We ran CCSD(T)//ωB97X-D3(BJ) on the appearance of F⁺ from gaseous TaO2F under electron impact (co-products: TaO2 + 2 e⁻) (remark: not checked against measurements) and found that its thermodynamic threshold (T = 0 K) is 23.28 eV.
When a Ga atom (bonded to 4 O; 3.24 Å from the defect) at interstitial H (charge +1; as a hydroxyl; nearest metals In at 2.6 Å, In at 2.6 Å, In at 3.0 Å, Ga at 3.2 Å and In at 3.8 Å) in In-Ga-Zn oxide (amorphous, 3:1:1 metal atomic ratio) is calculated with r²SCAN (remark: not checked against measurements; a learned potential made the glass; without the cell's charged background, about 0.2 eV higher per unit of positive charge; with the core hole its sign may differ), the initial-state ΔBE(Ga 1s) vs. the Ga mean in the defect-free film is 0.07 eV and the initial-state gallium 1s core-electron binding energy minus that of the same atom without the defect is 0.02 eV.
When fluorite-type NbH2 in Fm-3m is calculated with rev-vdW-DF2, the closest H–H separation is 2.274 Å, the minimum H-Nb distance is 1.969 Å and the closest Nb–Nb separation is 3.216 Å.
We ran r2SCAN-D4//ωB97X-D3(BJ) on the gas-phase dissociative electron attachment e⁻ + GeMe3 → GeMe2⁻ + CH3 (remark: not checked against measurements) and found that its thermodynamic threshold (T = 0 K) is 1.37 eV.